## β-Ga2O3, Cl–Li defect pair (Cl_{O}–Li_{Ga}), in its lowest form at each charge
DD-r2SCAN results
remark: not checked against measurements
relaxation volume (charge state +1, electron reservoir at the VBM): 10.6 Å^3
trace of the relaxation volume tensor for q = +1, EF at the CBM: 17.8 Å^3

## body-centered cubic Mo, Al on a lattice site (Al_{Mo})
DFT-r2SCAN results
remark: the same calculation in PBEsol missed its lab check
defect relaxation volume: -1.4 Å^3
rate of change of formation energy with (110) in-plane biaxial tensile strain: 27 meV/%
∂E_form/∂ε for [100] uniaxial loading with free lateral relaxation, tensile strain positive: 12 meV/%

## MnP-type NiSi (Pnma), B on Si's site next to a vacancy of Si, in the lowest form on its migration path
DFT-r2SCAN results
remark: a rival form or path lies close; not checked against measurements
defect relaxation volume: -10.0 Å^3

## zircon-type ZrSiO4, oxygen divacancy (V_{O}–V_{O}), in its lowest form at each charge
DD-r2SCAN results
remark: not checked against measurements
relaxation volume (charge state +4, electron reservoir at the VBM): 5.3 Å^3
trace of the relaxation volume tensor for q = +4, EF at the CBM: 22.5 Å^3
strain derivative of the defect formation energy, dE_f/dε, for biaxial tension in the (001) plane, q = +4, EF at the VBM: -128 meV/%
strain sensitivity of the charged-state formation energy at the VBM, q = +4, uniaxial tensile stress along [100], signed per unit tensile strain: -61 meV/%

## rutile SnO2, C interstitial (C_{i}), in the lowest form on its migration path
DFT-r2SCAN results
remark: a rival form or path lies close; an unsure charge correction; not checked against measurements
relaxation volume (charge state +4, electron reservoir at the VBM): 8.5 Å^3
trace of the relaxation volume tensor for q = +4, EF at the CBM: 42.8 Å^3

## OsAl (Pm-3m), Al on Os's site
DFT-r2SCAN results
Ω_rel (supercell size: 108 sites): 2.7 Å^3
Q_Bader(Al), antisite: 1.02 e

## cubic Y2O3 (Ia-3), manganese dopant on an yttrium site, in its lowest form at each charge
DFT-r2SCAN results
remark: not checked against measurements
relaxation volume (charge state -1, electron reservoir at the VBM): -3.3 Å^3
trace of the relaxation volume tensor for q = -1, EF at the CBM: -7.7 Å^3

## bcc Fe, vanadium on a lattice site
DFT-PBEsol results
remark: the same calculation in RPBE missed its lab check
defect relaxation volume: 2.1 Å^3
rate of change of formation energy with (110) in-plane biaxial tensile strain: -37 meV/%
∂E_form/∂ε for [100] uniaxial loading with free lateral relaxation, tensile strain positive: -9 meV/%

## α-GaN, Ni interstitial (Ni_{i}), in its lowest form at each charge
DD-r2SCAN results
remark: not checked against measurements
relaxation volume in charge state 0: 12.7 Å^3
biaxial strain coefficient of the formation energy, (001) plane, tensile strain positive, charge state q = 0: -264 meV/%
rate of change of the formation energy with uniaxial-stress tensile strain along [100], q = 0, lowest value over orientations: -101 meV/%
dE_f/dε for uniaxial stress ∥ [100] (ε > 0 in tension, q = 0, max. over orientations): -64 meV/%

## beta-Si3N4, C–P defect pair (C_{Si}–P_{Si}), in its lowest form at each charge
DFT-r2SCAN results
remark: not checked against measurements
relaxation volume (charge state +1, electron reservoir at the VBM): -7.8 Å^3
trace of the relaxation volume tensor for q = +1, EF at the CBM: -5.5 Å^3
strain derivative of the defect formation energy, dE_f/dε, for biaxial tension in the (001) plane, q = +1, EF at the VBM: 38 meV/%
minimum ∂E_form/∂ε over orientations, uniaxial tension along [100] with lateral relaxation, charge state +1, Fermi level at Ev: -63 meV/%
max ∂E_form/∂ε for [100] uniaxial stress, tension positive, maximum taken over orientations, charge state q = +1, εF = VBM: 110 meV/%

## bixbyite Sc2O3, O-site N (N_{O}), in its lowest form at each charge
DFT-r2SCAN results
remark: not checked against measurements
relaxation volume (charge state +2, electron reservoir at the VBM): 5.4 Å^3
trace of the relaxation volume tensor for q = +2, EF at the CBM: 8.1 Å^3

## zincblende Si0.5Ge0.5, vanadium interstitial, an ordered alloy, in its lowest form at each charge
DFT-HSE06 results
remark: the spin is unsure; not checked against measurements
relaxation volume in charge state 0: 3.6 Å^3
biaxial strain coefficient of the formation energy, (001) plane, tensile strain positive, charge state q = 0: -25 meV/%
rate of change of the formation energy with uniaxial-stress tensile strain along [110], q = 0, lowest value over orientations: -19 meV/%
dE_f/dε for uniaxial stress ∥ [110] (ε > 0 in tension, q = 0, max. over orientations): -5 meV/%

## polar orthorhombic HfO2 (Pca21), C–F defect pair (C_{O}–F_{O}), in its lowest form at each charge
DFT-r2SCAN results
remark: not checked against measurements
relaxation volume (charge state -1, electron reservoir at the VBM): 7.3 Å^3
trace of the relaxation volume tensor for q = -1, EF at the CBM: 5.5 Å^3
strain derivative of the defect formation energy, dE_f/dε, for biaxial tension in the (001) plane, q = -1, EF at the VBM: -104 meV/%
strain sensitivity of the charged-state formation energy at the VBM, q = -1, uniaxial tensile stress along [100], signed per unit tensile strain: 0 meV/%

## ScAl3 (Pm-3m), Ru substituting for Al at the (111) antiphase boundary, with a shift of 1/2[1-10]
r2SCAN (VASP) results
relaxation volume Ω_rel in the bulk-like region distant from the fault: -3.0 Å^3

## zincblende GaAs (F-43m), Al interstitial (Al_{i}), in the lowest form on its migration path
DFT-HSE06 results
remark: the same calculation in r2SCAN missed its lab check
relaxation volume (charge state +3, electron reservoir at the VBM): 25.9 Å^3
trace of the relaxation volume tensor for q = +3, EF at the CBM: 82.1 Å^3

## CuAu-type In0.5Ga0.5As, Cl interstitial (Cl_{i}), an ordered alloy, in the lowest form on its migration path
DFT-r2SCAN results
remark: a rival form or path lies close; not checked against measurements
relaxation volume (charge state +1, electron reservoir at the VBM): 26.9 Å^3
trace of the relaxation volume tensor for q = +1, EF at the CBM: 42.2 Å^3

## zincblende SiC, Si-site Ga (Ga_{Si}), in its lowest form at each charge
DFT-HSE06 results
remark: not checked against measurements
relaxation volume (charge state -1, electron reservoir at the VBM): 4.6 Å^3
trace of the relaxation volume tensor for q = -1, EF at the CBM: 5.0 Å^3
strain derivative of the defect formation energy, dE_f/dε, for biaxial tension in the (001) plane, q = -1, EF at the VBM: -89 meV/%
strain sensitivity of the charged-state formation energy at the VBM, q = -1, uniaxial tensile stress along [110], signed per unit tensile strain: -47 meV/%

## hexagonal La2O3 (P-3m1), interstitial Co, in the lowest form on its migration path
DFT-PBEsol results
remark: a rival form or path lies close; not checked against measurements
relaxation volume in charge state 0: 20.4 Å^3

## quartz (SiO2) (P3221), Li interstitial (Li_{i}), in its lowest form at each charge
DFT-HSE06 results
remark: not checked against measurements
relaxation volume (charge state +1, electron reservoir at the VBM): 4.0 Å^3
trace of the relaxation volume tensor for q = +1, EF at the CBM: 20.9 Å^3
strain derivative of the defect formation energy, dE_f/dε, for biaxial tension in the (001) plane, q = +1, EF at the VBM: -23 meV/%
minimum ∂E_form/∂ε over orientations, uniaxial tension along [100] with lateral relaxation, charge state +1, Fermi level at Ev: -18 meV/%
max ∂E_form/∂ε for [100] uniaxial stress, tension positive, maximum taken over orientations, charge state q = +1, εF = VBM: -8 meV/%

## MoSi2 (I4/mmm), off-center F on the Mo site
DFT-r2SCAN results
Ω_rel (supercell size: 225 sites): 4.1 Å^3
shortest defect–Si distance: 1.68 Å
off-center displacement of the F defect atom: 1.19 Å
net atomic charge of the F defect atom from Bader analysis: -0.95 e

## ZnGaInO4 (P2/m), Li–W defect pair (Li_{Zn}–W_{In}), with its cations ordered, in its lowest form at each charge
DFT-r2SCAN results
remark: not checked against measurements
relaxation volume in charge state 0: -4.9 Å^3

## zincblende InP, Ge interstitial (Ge_{i}), in the lowest form on its migration path
DFT-HSE06 results
remark: the same calculation in r2SCAN missed its lab check
relaxation volume (charge state +2, electron reservoir at the VBM): 24.6 Å^3
trace of the relaxation volume tensor for q = +2, EF at the CBM: 52.9 Å^3

## Au (Fm-3m), substitutional Mg on the Au site at the (111) intrinsic stacking fault
r2SCAN (VASP) results
relaxation volume Ω_rel in the bulk-like region distant from the fault: -0.8 Å^3

## Nb (Im-3m), Re on Nb's site next to a vacancy of Nb, in the lowest form on its migration path
DFT-PBEsol results
remark: this method missed its lab check
defect relaxation volume: -11.4 Å^3

## wurtzite ZnO, N–vacancy defect pair (N_{O}–V_{O}), in its lowest form at each charge
DFT-HSE06 results
remark: not checked against measurements
relaxation volume (charge state +2, electron reservoir at the VBM): 15.3 Å^3
trace of the relaxation volume tensor for q = +2, EF at the CBM: 20.4 Å^3
strain derivative of the defect formation energy, dE_f/dε, for biaxial tension in the (001) plane, q = +2, EF at the VBM: -169 meV/%
minimum ∂E_form/∂ε over orientations, uniaxial tension along [100] with lateral relaxation, charge state +2, Fermi level at Ev: -63 meV/%
max ∂E_form/∂ε for [100] uniaxial stress, tension positive, maximum taken over orientations, charge state q = +2, εF = VBM: -17 meV/%

## C (Fd-3m), interstitial Al, in the lowest form on its migration path
DFT-r2SCAN results
remark: this method missed its lab check
relaxation volume (charge state +3, electron reservoir at the VBM): 14.7 Å^3
trace of the relaxation volume tensor for q = +3, EF at the CBM: 17.2 Å^3

## fcc Cu, Ge on a lattice site (Ge_{Cu})
DFT-PBEsol results
remark: this method missed its lab check
defect relaxation volume: 3.5 Å^3
rate of change of formation energy with (111) in-plane biaxial tensile strain: -47 meV/%
∂E_form/∂ε for [100] uniaxial loading with free lateral relaxation, tensile strain positive: -6 meV/%

## diamond cubic Si (Fd-3m), Mo interstitial (Mo_{i}), in the lowest form on its migration path
DFT-PBEsol results
remark: the same calculation in r2SCAN missed its lab check
relaxation volume in charge state 0: 1.2 Å^3

## monoclinic ZrO2 (P21/c), In on Zr's site, in its lowest form at each charge
DD-r2SCAN results
remark: not checked against measurements
relaxation volume (charge state -1, electron reservoir at the VBM): 3.4 Å^3
trace of the relaxation volume tensor for q = -1, EF at the CBM: 3.1 Å^3
strain derivative of the defect formation energy, dE_f/dε, for biaxial tension in the (001) plane, q = -1, EF at the VBM: -62 meV/%
strain sensitivity of the charged-state formation energy at the VBM, q = -1, uniaxial tensile stress along [100], signed per unit tensile strain: -52 meV/%

## TiSi2 (Fddd), Ti migration by the vacancy mechanism, self-diffusion, axes a < b < c
DFT-r2SCAN results
ground-state relaxation volume: -3.1 Å^3
relaxation volume at the saddle point: 5.4 Å^3

## MgO (Fm-3m), Ga interstitial (Ga_{i}), in the lowest form on its migration path
DFT-PBEsol results
remark: a rival form or path lies close; not checked against measurements
relaxation volume (charge state +3, electron reservoir at the VBM): 31.5 Å^3
trace of the relaxation volume tensor for q = +3, EF at the CBM: 60.8 Å^3

## ordered Hf0.5Zr0.5O2 (Pc), missing Zr atom (V_{Zr}), an ordered alloy, in its lowest form at each charge
DD-r2SCAN results
remark: not checked against measurements
relaxation volume (charge state -2, electron reservoir at the VBM): 5.4 Å^3
trace of the relaxation volume tensor for q = -2, EF at the CBM: 1.1 Å^3
strain derivative of the defect formation energy, dE_f/dε, for biaxial tension in the (001) plane, q = -2, EF at the VBM: 30 meV/%
strain sensitivity of the charged-state formation energy at the VBM, q = -2, uniaxial tensile stress along [100], signed per unit tensile strain: 95 meV/%